HSE06 hybrid DFT predicts that orthorhombic Al4GeO4 in Cmc21 has a formation enthalpy of -2.2 eV/atom.
HSEsol gives trigonal Rb2NaMnH6 in P-3m1 a calculated band gap Eg of 2.6 eV.
r2SCAN meta-GGA gives monoclinic W3CrO12 in Cm (P = 10 GPa) (remark: doubtful) a hole effective mass (harmonic mean over directions) of 1.579 m0.
HSE06 hybrid DFT predicts that monoclinic ordered In0.75Al0.25P0.75Sb0.25 in Pm has a calculated Eg^dir of 0.426 eV.